[MACE-MPA-0 (machine-learned potential)] hafnium zirconium sulfide HfZr3S8 (space group C222): lowest optical-branch frequency at the BZ center (negative for an imaginary mode) = -45.04 cm-1
[PET-OMat-S (machine-learned potential)] Cr3Si-type Mo3Al: lowest optical-branch frequency at the BZ center (negative for an imaginary mode) = 145.8 cm-1
[GGA-PBEsol] indium aluminum antimonide InAl2Sb3 (space group I-4m2): lowest optical-branch frequency at the BZ center (negative for an imaginary mode) = 44.09 cm-1
[revPBE] Ti-Ta-Ru compound TiTaRu2 (space group Fm-3m): lowest optical-branch frequency at the BZ center (negative for an imaginary mode) = 160.4 cm-1
[PBE+D3(BJ)] Janus SnSSe (space group P3m1): lowest optical-branch frequency at the BZ center (negative for an imaginary mode) = 142.7 cm-1
[GGA-PBE] aluminum indium phosphide Al3InP4 (space group Amm2), ε_[100] = +2.25%, uniaxial: lowest optical-branch frequency at the BZ center (negative for an imaginary mode) = 69.26 cm-1, orientationally averaged electronic relative permittivity ε_r,∞ = 8.824
[BLYP] Zn-Cu compound ZnCu (space group Pmma): lowest optical-branch frequency at the BZ center (negative for an imaginary mode) = 85.36 cm-1
[rev-vdW-DF2] TlI-type SnS, ε_[001] = -0.8%, uniaxial: lowest optical-branch frequency at the BZ center (negative for an imaginary mode) = -64.43 cm-1
[SevenNet-l3i5 (machine-learned potential)] thallium cadmium copper oxide Tl2Cd2CuO6 (space group I4/mmm): lowest optical-branch frequency at the BZ center (negative for an imaginary mode) = -133.0 cm-1
[GGA-PBEsol] Pt2GeSi (space group Pmn21): lowest optical-branch frequency at the BZ center (negative for an imaginary mode) = 39.72 cm-1
[PET-MAD-S 1.6 (machine-learned potential)] hexagonal Na3Sb: lowest optical-branch frequency at the BZ center (negative for an imaginary mode) = 41.25 cm-1
[MACE-MPA-0 (machine-learned potential)] tin strontium tantalum oxide SnSrTa2O6 (space group P4/mmm): lowest optical-branch frequency at the BZ center (negative for an imaginary mode) = 57.55 cm-1
[rVV10] HfSSe (space group P3m1): lowest optical-branch frequency at the BZ center (negative for an imaginary mode) = 98.52 cm-1
[PBE+D3(BJ)] tantalum molybdenum selenide TaMoSe4 (space group P-6m2), +2% (0001) biaxial strain: lowest optical-branch frequency at the BZ center (negative for an imaginary mode) = 29.31 cm-1
[GGA-PBEsol] Ga4PAs2Sb (space group Cm), lattice parameters set to In4PAs2Sb values: lowest optical-branch frequency at the BZ center (negative for an imaginary mode) = 59.47 cm-1
[PET-MAD-S 1.6 (machine-learned potential)] Sn5Ge3C2 (space group Cm): lowest optical-branch frequency at the BZ center (negative for an imaginary mode) = 39.79 cm-1